First-principles data

TeZn | PBE+D4 | maximum zone-centre vibrational frequency of the computational cell 183.7 1/cm
cubic ordered LiTa0.5Nb0.5O3 [Fm-3m, #225] | PBEsol | maximum zone-centre vibrational frequency of the computational cell 977.2 1/cm
SiGe3O8 [C2] | PBEsol | maximum zone-centre vibrational frequency of the computational cell 1040 1/cm | alloy formation enthalpy from the P43212 parent compounds SiO2 and GeO2 7.071 meV/atom
rhombohedral ordered CaZr0.5Hf0.5O3 [R3m, #160] | MACE-MPA-0 (machine-learned potential) | maximum zone-centre vibrational frequency of the computational cell 816.1 1/cm
CuAu-ordered Ga2AsP [P-4m2] | GFN1-xTB (tight binding) | maximum zone-centre vibrational frequency of the computational cell 300.0 1/cm | alloy formation enthalpy from the F-43m parent compounds GaAs and GaP -20.54 meV/atom
B2NP, 2D slab | PBEsol | maximum zone-centre vibrational frequency of the computational cell 1246 1/cm
monoclinic O6Si2Ti [C2, #5] | PBE | maximum zone-centre vibrational frequency of the computational cell 1093 1/cm | alloy formation enthalpy from the P3221 parent compounds SiO2 and TiO2 4.661 meV/atom
Cs2CdHgBr6 [Fm-3m] | PBEsol | maximum zone-centre vibrational frequency of the computational cell 176.3 1/cm
monoclinic ordered Zr0.25Ti0.75S2 [Cm, #8] | SevenNet-0+D3(BJ) (machine-learned potential) | maximum zone-centre vibrational frequency of the computational cell 406.3 1/cm
tetragonal BaOPbSr2 [P4/mmm, #123] | PBE | maximum zone-centre vibrational frequency of the computational cell 226.8 1/cm | alloy formation enthalpy from the Pm-3m parent compounds Ba3PbO and Sr3PbO 20.58 meV/atom
rock-salt InN | r2SCAN | maximum zone-centre vibrational frequency of the computational cell 501.7 1/cm
Ge2ZrTiO6 [I4mm] | MACE-MPA-0 (machine-learned potential) | maximum zone-centre vibrational frequency of the computational cell 845.0 1/cm